Calculated properties

formula  symmetry  method  result
Mn2 Ni9 Ta1  P4/mmm, no. 123  r2SCAN meta-GGA  Drude plasma energy ħΩ_p 3.37 eV; rms Fermi velocity ⟨v_F²⟩^(1/2) 3.24 ×10⁵ m/s; product of resistivity and mean free path 17.0 ×10⁻¹⁶ Ω m²; minimum plasma frequency 2.43 eV; highest plasma frequency ω_p in any direction 3.75 eV; product of resistivity and electron mean free path along the most favourable axis 14.2 ×10⁻¹⁶ Ω m²
Au5 Mn1 Sb1  P4/mmm, no. 123  r2SCAN meta-GGA  Drude plasma energy ħΩ_p 5.97 eV; rms Fermi velocity ⟨v_F²⟩^(1/2) 8.07 ×10⁵ m/s; product of resistivity and mean free path 11.9 ×10⁻¹⁶ Ω m²; minimum plasma frequency 5.91 eV; highest plasma frequency ω_p in any direction 6.09 eV; product of resistivity and electron mean free path along the most favourable axis 11.7 ×10⁻¹⁶ Ω m²
Ag1 Fe1 Zn2  P4/mmm, no. 123  r2SCAN meta-GGA  Drude plasma energy ħΩ_p 5.41 eV; rms Fermi velocity ⟨v_F²⟩^(1/2) 6.36 ×10⁵ m/s; product of resistivity and mean free path 11.3 ×10⁻¹⁶ Ω m²; minimum plasma frequency 4.71 eV; highest plasma frequency ω_p in any direction 5.72 eV; product of resistivity and electron mean free path along the most favourable axis 10.7 ×10⁻¹⁶ Ω m²
S8 Tl2 U3  C2/m, no. 12  r2SCAN+rVV10  Drude plasma energy ħΩ_p 0.32 eV; rms Fermi velocity ⟨v_F²⟩^(1/2) 1.46 ×10⁵ m/s; product of resistivity and mean free path 774 ×10⁻¹⁶ Ω m²; minimum plasma frequency 0.05 eV; highest plasma frequency ω_p in any direction 0.54 eV; product of resistivity and electron mean free path along the most favourable axis 277 ×10⁻¹⁶ Ω m²
P3 Sc8 Se4  C2/m, no. 12  r2SCAN meta-GGA  Drude plasma energy ħΩ_p 2.81 eV; rms Fermi velocity ⟨v_F²⟩^(1/2) 3.63 ×10⁵ m/s; product of resistivity and mean free path 25.1 ×10⁻¹⁶ Ω m²; minimum plasma frequency 2.60 eV; highest plasma frequency ω_p in any direction 3.06 eV; product of resistivity and electron mean free path along the most favourable axis 21.9 ×10⁻¹⁶ Ω m²
Hf1 Rh2 Sc1  Fm-3m, no. 225  r2SCAN meta-GGA  Drude plasma energy ħΩ_p 5.86 eV; rms Fermi velocity ⟨v_F²⟩^(1/2) 5.40 ×10⁵ m/s; product of resistivity and mean free path 8.28 ×10⁻¹⁶ Ω m²
Ag1 Au1 La2 Zn4  Amm2, no. 38  r2SCAN meta-GGA  Drude plasma energy ħΩ_p 3.77 eV; rms Fermi velocity ⟨v_F²⟩^(1/2) 4.40 ×10⁵ m/s; product of resistivity and mean free path 16.3 ×10⁻¹⁶ Ω m²; minimum plasma frequency 3.40 eV; highest plasma frequency ω_p in any direction 4.20 eV; product of resistivity and electron mean free path along the most favourable axis 13.9 ×10⁻¹⁶ Ω m²
YPt2Zn2  I4/mmm  r2SCAN meta-GGA  Drude plasma energy ħΩ_p 5.50 eV; rms Fermi velocity ⟨v_F²⟩^(1/2) 7.20 ×10⁵ m/s; product of resistivity and mean free path 12.2 ×10⁻¹⁶ Ω m²; minimum plasma frequency 5.39 eV; highest plasma frequency ω_p in any direction 5.72 eV; product of resistivity and electron mean free path along the most favourable axis 12.1 ×10⁻¹⁶ Ω m²
Ca2 Sb4 Sc1 Zr1  P2/m, no. 10  r2SCAN+rVV10  Drude plasma energy ħΩ_p 2.95 eV; rms Fermi velocity ⟨v_F²⟩^(1/2) 5.93 ×10⁵ m/s; product of resistivity and mean free path 35.3 ×10⁻¹⁶ Ω m²; minimum plasma frequency 2.24 eV; highest plasma frequency ω_p in any direction 3.26 eV; product of resistivity and electron mean free path along the most favourable axis 28.4 ×10⁻¹⁶ Ω m²
BaLaGa4  Immm  r2SCAN meta-GGA  Drude plasma energy ħΩ_p 2.48 eV; rms Fermi velocity ⟨v_F²⟩^(1/2) 3.55 ×10⁵ m/s; product of resistivity and mean free path 31.1 ×10⁻¹⁶ Ω m²; minimum plasma frequency 1.66 eV; highest plasma frequency ω_p in any direction 2.92 eV; product of resistivity and electron mean free path along the most favourable axis 24.5 ×10⁻¹⁶ Ω m²
BaRuZn2Ge  P4/mmm  r2SCAN meta-GGA  Drude plasma energy ħΩ_p 3.26 eV; rms Fermi velocity ⟨v_F²⟩^(1/2) 5.85 ×10⁵ m/s; product of resistivity and mean free path 28.9 ×10⁻¹⁶ Ω m²; minimum plasma frequency 3.16 eV; highest plasma frequency ω_p in any direction 3.46 eV; product of resistivity and electron mean free path along the most favourable axis 24.7 ×10⁻¹⁶ Ω m²
Ni7 Ta2  C2/m, no. 12  r2SCAN meta-GGA  Drude plasma energy ħΩ_p 3.04 eV; rms Fermi velocity ⟨v_F²⟩^(1/2) 2.64 ×10⁵ m/s; product of resistivity and mean free path 15.6 ×10⁻¹⁶ Ω m²; minimum plasma frequency 2.48 eV; highest plasma frequency ω_p in any direction 3.49 eV; product of resistivity and electron mean free path along the most favourable axis 12.2 ×10⁻¹⁶ Ω m²